DFT results

DFT-LDA gives the (110) surface of CoAl7 (space group P2/m) (12.1 Å film) (remark: doubtful) a density of states within about 0.2 eV of the Fermi level of 0.497 states/eV per atom.
PW91 gives the HfOs (110) surface (space group Pm-3m) (11.4 Å slab) a density of states within about 0.2 eV of the Fermi level of 0.615 states/eV per atom.
DFT (PBE) predicts that the (100) surface of W2Mo3 (space group C2/m) (19.4 Å film) has a density of states within about 0.2 eV of the Fermi level of 0.679 states/eV per atom.
MS2 gives hcp ruthenium metal a density of states within about 0.2 eV of the Fermi level of 0.779 states/eV per atom.
DFT (PBEsol) gives the (10-10) surface of silver subfluoride (Ag$_2$F) (7.6 Å slab) a density of states within about 0.2 eV of the Fermi level of 0.157 states/eV per atom.
DFT (PBEsol) gives the omega-phase titanium (10-10) surface (18.5 Å slab) a density of states within about 0.2 eV of the Fermi level of 1.161 states/eV per atom.
DFT (PBEsol) gives the (100) surface of tungsten diarsenide (WAs$_2$) (space group C2/m) (12.0 Å slab) a density of states within about 0.2 eV of the Fermi level of 0.584 states/eV per atom.
DFT (PBEsol) predicts that IrLaSi$_3$ (space group I4mm) has a density of states within about 0.2 eV of the Fermi level of 0.323 states/eV per atom.
DFT (PBE) predicts that the CNb$_2$Si (110) surface (space group P4/mmm) (4.8 Å slab) has a density of states within about 0.2 eV of the Fermi level of 0.525 states/eV per atom.
DFT (PBE) predicts that a (10-10) film of NiSn$_2$Zn (thickness of about 7 Å, with substitution of the outermost Sn by In) (remark: doubtful) has a density of states within about 0.2 eV of the Fermi level of 0.556 states/eV per atom.
DFT (PBEsol) predicts that the AgAu (11-20) surface (space group P-6m2) (8.6 Å slab) (remark: doubtful) has a density of states within about 0.2 eV of the Fermi level of 0.363 states/eV per atom.
PW91 predicts that the Pt$_2$Sn$_3$ (0001) surface (space group P6$_3$/mmc) (6.5 Å slab) (remark: doubtful) has a density of states within about 0.2 eV of the Fermi level of 0.435 states/eV per atom.
DFT-LDA predicts that the (11-20) surface of WC-type NbN (space group P-6m2) (5.9 Å film) has a density of states within about 0.2 eV of the Fermi level of 0.651 states/eV per atom.
DFT (r2SCAN) gives the Co$_5$Ru (001) surface (space group P2/m) (12.4 Å slab) a density of states within about 0.2 eV of the Fermi level of 0.838 states/eV per atom, a spin polarisation near the Fermi level of -40.04 % and a largest spin moment on one atom of 1.990 μB.
DFT (PBE) predicts that a (101) film of Ni$_2$S$_2$Tl (thickness of about 7 Å, with substitution of the outermost S by O) has a density of states within about 0.2 eV of the Fermi level of 0.911 states/eV per atom, a spin polarisation near the Fermi level of -23.81 % and a largest spin moment on one atom of 0.777 μB.
DFT (r2SCAN) gives the (001) surface of Mg4Ni3 (space group C2/m) (5.3 Å film) a density of states within about 0.2 eV of the Fermi level of 0.750 states/eV per atom.